Simulation summary

Crystal & Symmetry & System & Method & Result \\
\hline
orthorhombic Rb2Cu2Ti2PN3 & Fmm2 & - & MACE-MPA-0 (machine-learned potential) & Γ-point frequency of the computational cell's topmost phonon branch 628.2 cm-1 \\
tetragonal Ba2MoWO8 & I-4 & - & BLYP & Γ-point frequency of the computational cell's topmost phonon branch 886.5 cm-1 \\
GeSc2Te2S2 & I-4m2 & - & MACE-MPA-0 (machine-learned potential) & Γ-point frequency of the computational cell's topmost phonon branch 248.7 cm-1 \\
orthorhombic Sc6AlInN8 & Pmm2 & - & PET-OMAD-S (machine-learned potential) & Γ-point frequency of the computational cell's topmost phonon branch 685.0 cm-1; ΔH_mix relative to Sc3InN4 (Pmmm) and Sc3AlN4 (Pmmm) -1.197 meV/atom \\
cubic In4Sb3As & P-43m & - & PET-OMat-S+D3(BJ) (machine-learned potential) & Γ-point frequency of the computational cell's topmost phonon branch 191.9 cm-1; ΔH_mix relative to InSb (F-43m) and InAs (F-43m) 9.945 meV/atom \\
tetragonal LuScS2 & P4/mmm & - & MACE-MPA-0 (machine-learned potential) & Γ-point frequency of the computational cell's topmost phonon branch 287.4 cm-1; ΔH_mix relative to ScS (Fm-3m) and LuS (Fm-3m) 13.51 meV/atom \\
tetragonal Pb2HfTiO6 & I4/m & - & SevenNet-l3i5 (machine-learned potential) & Γ-point frequency of the computational cell's topmost phonon branch 773.5 cm-1 \\
orthorhombic ZnCd2S3 & Cmc2_1 & - & DFT-PBEsol & Γ-point frequency of the computational cell's topmost phonon branch 316.0 cm-1; ΔH_mix relative to ZnS (P63mc) and CdS (P63mc) 2.939 meV/atom \\
tetragonal WCrO6 & P4cc & - & SevenNet-l3i5 (machine-learned potential) & Γ-point frequency of the computational cell's topmost phonon branch 1153 cm-1 \\
cubic Na3LiCl4 & Pm-3m & - & PET-MAD-S 1.6+D3(BJ) (machine-learned potential) & Γ-point frequency of the computational cell's topmost phonon branch 232.6 cm-1 \\
tetragonal BaSr3Ca2Mo2O12 & P-4m2 & - & PET-OMAD-S (machine-learned potential) & Γ-point frequency of the computational cell's topmost phonon branch 833.5 cm-1 \\
rhombohedral Cs4NaLiCo2F12 & R3m & - & MACE-MPA-0 (machine-learned potential) & Γ-point frequency of the computational cell's topmost phonon branch 493.4 cm-1 \\
MoWTe4 & - & isolated sheet & DFT-PBE & Γ-point frequency of the computational cell's topmost phonon branch 278.0 cm-1 \\
BaPbTiSnO6 & F-43m & - & MACE-MPA-0 (machine-learned potential) & Γ-point frequency of the computational cell's topmost phonon branch 706.0 cm-1 \\
orthorhombic InGa3Sb3As & Amm2 & - & DFT-PBE & Γ-point frequency of the computational cell's topmost phonon branch 217.2 cm-1; ΔH_mix relative to InGa3Sb4 (Amm2) and InGa3As4 (Amm2) 0.304 meV/atom \\
Pb2SeS & P4/mmm & - & DFT-PBEsol & Γ-point frequency of the computational cell's topmost phonon branch 104.4 cm-1 \\
alpha-AlF3 & R-3c & - & DFT-PBE & Γ-point frequency of the computational cell's topmost phonon branch 685.8 cm-1 \\
monoclinic ZnCdTe2 & Pm & - & DFT-PBEsol & Γ-point frequency of the computational cell's topmost phonon branch 171.6 cm-1; ΔH_mix relative to ZnTe (R3m) and CdTe (R3m) 10.75 meV/atom \\
MgZnO2 & P4/mmm & - & DFT-r2SCAN & Γ-point frequency of the computational cell's topmost phonon branch 514.4 cm-1; ΔH_mix relative to MgO (Fm-3m) and ZnO (Fm-3m) -4.591 meV/atom \\